Calculated properties

crystal, symmetry, method, calculated band gap [eV]
InSbS, Pnma, rev-vdW-DF2, 1.05
tetragonal Zn3BeTe4, I-42m, G0W0 with spin-orbit coupling, 2.82